At the r²SCAN+rVV10 level, ordered Mg₀.₇₅Cd₀.₂₅Te (P4̄m2, no. 115) shows a V/N of 33.7 Å^3/atom.
At the hybrid DFT (HSE06) level, LiPN2 (I-42d) shows a net magnetization of 0.00 Bohr magnetons per atom.
At the hybrid DFT (HSE06) level, NaGa₃(SeO₄)₂F₆ (R3̄m, no. 166) shows a calculated VBM–CBM gap of 5.52 eV.
At the DFT (r2SCAN) level, the Ag-Zn-Al compound Ag₃Zn₅Al₃ (P3m1, no. 156) shows a formation energy from the elements of -0.02 eV/atom.
At the r²SCAN+rVV10 level, cesium potassium sulfide (CsKS) (F4̄3m, no. 216) shows a formation energy from the elements of -1.09 eV/atom.
According to hybrid DFT (HSE06), Ti7GeO16 (Pmmm) has a formation energy from the elements of -2.98 eV/atom.
At the r²SCAN, from the optical spectrum level, calcium yttrium carbide (Ca₂YC₆) (C2/m, no. 12) shows a plasma frequency ωp of the free electrons of 3.06 eV.
According to Eliashberg theory (on r²SCAN's linear response, with PBEsol's spin-orbit correction), tungsten boride (WB) (Cmcm, no. 63) (spin-orbit: if heavy) has an intrinsic coherence length ξ0 (r²SCAN, SOC-corrected where applicable) of 39 nm, a spread of the SC gap Δ(k) over the FS (r2SCAN, incl. any SOC correction) of 36 % and a product λ⟨ω²⟩ of EPC constant and mean square phonon frequency in r2SCAN, with any SOC correction of 813 meV².
At the r²SCAN+rVV10 level, Zn₂SnS₂Cl₄ (P4₂/nmc, no. 137) shows a density of 3.43 g/cm³ and an E_coh of 3.11 eV/atom.
According to DFT (r2SCAN), BaSrV2O6 (P63/mmc) has a smallest eigenvalue of the plasma frequency tensor of 1.45 eV, a second-highest principal plasma energy divided by the highest of 1, a flat-surface solar absorptance of 76 %, a visible light transmission (VLT) at 10 nm film thickness of 94 %, a plasmonic FOM (−Re ε/Im ε) at 633 nm of 0.00 and an optical reflectance for 633 nm light of 8 %.
At the r²SCAN+rVV10 level, Sn6Bi3Sb (R3m) shows a rigidity modulus of 24 GPa and a Young's modulus of elasticity of 63 GPa.
According to DFT (PBEsol), GeTe₂ (P3̄m1, no. 164) has a formation energy from the elements of 0.00 eV/atom.
At the DFT (r2SCAN) level, lithium titanium aluminum boride (LiTiAlB₆) (P6mm, no. 183) (spin-orbit: if heavy) shows a logarithmic average phonon frequency ω_log of 59.4 meV, a r2SCAN London penetration depth λL in the clean limit, including any SOC correction of 60 nm, an intrinsic coherence length ξ0 (r²SCAN, SOC-corrected where applicable) of 214 nm, a spread of the SC gap Δ(k) over the FS (r2SCAN, incl. any SOC correction) of 301 % and a product λ⟨ω²⟩ of EPC constant and mean square phonon frequency in r2SCAN, with any SOC correction of 2205 meV².
At the r²SCAN+rVV10 level, ordered CsRbTe₁.₅S₁.₅(2 1̄ 0) surface (P1, no. 1) shows a surface formation energy of 0.30 J/m^2.
At the HSE06 with spin-orbit coupling where it matters, at 300 K level, GeSe (P21/m) (carriers: electrons) shows a m*_DOS,e (HSE06) of 0.23 m_e.
According to phonons at Γ and the response to a field (r²SCAN), CuZn2Au3Si2Te8 (P-4) has an ε_static as supplied to AMSET of 16.6 and an effective POP energy of 12 meV.
According to DFT (r2SCAN), yttrium tungsten oxide (Y₂W₃O₁₂) (R3̄c, no. 167) has a formation energy from the elements of -2.85 eV/atom. Experiment gives Y2W3O12 (Pbcn) a formation enthalpy of -4740 kJ/mol, or -2.89 eV/atom.
According to r²SCAN+rVV10, magnesium copper silver antimonide (Mg₄Cu₃AgSb₄) (I4̄c2, no. 120) has a formation energy from the elements of -0.26 eV/atom.
At the a learned potential, Reuss's bound at 300 K, on a structure that the potential relaxed and DFT didn't level, hafnium zirconium nitride (HfZr₂N₄) (Fd3̄m, no. 227) shows a MLFF Reuss bound on the bulk modulus at T = 300 K of 219.1 GPa.
According to DFT (r2SCAN), rhodium boride (Rh₃B₂) (R3̄c, no. 167) (spin-orbit: if heavy) has a lowest principal value of ρe-ph at 300 K from r2SCAN with any correction for spin-orbit interaction of 14.80 uOhm cm, a resistivity anisotropy ρ_max/ρ_min (r2SCAN, with any spin-orbit correction) of 1.04, a phonon contribution to the resistivity at 77 K from Ziman's formula with the r2SCAN functional and any spin-orbit coupling (SOC) correction of 2.42 uOhm cm, a (1/ρ)(dρ/dT) of the phonon-limited resistivity at 300 K in r2SCAN with any SOC correction of 0.383 % per K, a Drude scattering time τ at 300 K of 16.9 fs and a r2SCAN plasma frequency of 4.39 eV.
According to PBEsol, with HSE06's band energies, zinc-blende GeC (F4̄3m, no. 216) (carriers: both) has a best-axis electron mobility from a full-matrix-element calculation of 980 cm2/V·s, an electron mobility weighted by the density-of-states effective mass to the power 3/2 of 660 cm2/V·s, an electron transport lifetime τtr of 180 fs, a thermopower magnitude at an electron density of 10¹⁸ cm⁻³ from the same model of 400 uV/K, a percentage of n-type resistivity due to acoustic-phonon scattering, rounded to the nearest 5% of 55 % and an n-type density-of-states effective mass from HSE06 bands of 0.77 m_e.
At the hybrid DFT (HSE06) level, LaZnSiH (P3m1, no. 156) shows a calculated Eg^dir of 1.25 eV, a density of 5.69 g/cm³ and a formation energy with respect to competing phases of -56 meV atom⁻¹.
At the DFT (r2SCAN) level, palladium platinum phosphide (PdPtP₄) (P2₁/c, no. 14) shows a V/N of 15.7 Å^3/atom.
According to MPB, on r²SCAN+rVV10 with the gap of HSE06, lithium niobium oxide (LiNbO₂) (P6₃/mmc, no. 194) has a smallest centre-to-centre separation of a waveguide pair at λ = 633 nm of 452 nm.
At the DFT (r2SCAN) level, ErMgHg2 (Fm-3m) shows a resistivity ρ at 300 K of 9.8 uOhm cm.
At the DFT (r2SCAN) level, a (0001) slab of lanthanum gallium aluminum nitride (LaGa₂AlN₄) (P3₁21, no. 152) shows an ionization potential (IP) of 3.58 eV.
At the ensemble Monte Carlo (on r²SCAN's valleys corrected by HSE06) level, yttrium silver telluride (YAgTe₂) (P3m1, no. 156) (bands: hse06, direction: fastest, kelvin: 300, field: 100, length: 50) shows an electron peak velocity v_peak of 0.46 10⁷ cm/s, a field required for 90% of maximum electron velocity of 110 kV/cm, an electron drift velocity under an applied field of 100 kV/cm of 0.40 10⁷ cm/s, an average electron energy at 100 kV/cm of 0.084 eV, a mean electron velocity over the first 50 nm of travel (E = 100 kV/cm) of 0.40 10⁷ cm/s and an electron mobility parallel to the electric field (Monte Carlo) of 49 cm2/V·s.
According to DFT (r2SCAN), scandium ruthenium boride (Sc₂RuB₂) (Cmmm, no. 65) has a V/N of 12.7 Å^3/atom.
At the DFT (r2SCAN) level, the V-Ru compound VRu (P4/nmm, no. 129) shows a spin polarization of the current (negative for minority spin) of 0.00 %, a smallest unscreened plasma frequency for any polarisation direction of 4.10 eV, a plasma frequency maximized over polarization directions of 5.90 eV, a ρλ figure of merit of 7.8 10⁻¹⁶ Ω m², a resistivity–mean free path product along the most favorable axis of 6.5 10⁻¹⁶ Ω m² and a ρλ along the worst axis of 13.3 10⁻¹⁶ Ω m².
According to DFT (LDA), sodium platinum silicide (NaPt₂Si₂) (I4/mmm, no. 139) has a density of 9.18 g/cm³, a formation energy with respect to competing phases of 117 meV atom⁻¹ and a total density of states (TDOS) at EF of 0.33 per eV per atom.
At the r²SCAN+U level, lithium cobalt gallium oxide (LiCo₄GaO₈) (R3̄m, no. 166) shows a density of 5.72 g/cm³ and a formation energy with respect to competing phases of 21 meV atom⁻¹.
At the r²SCAN+rVV10 level, Ag₃Ru₄Te₉Br (P2₁, no. 4) shows a density of 8.19 g/cm³, a formation energy with respect to competing phases of 58 meV atom⁻¹, an E_coh of 3.85 eV/atom and a total density of states (TDOS) at EF of 0.02 per eV per atom.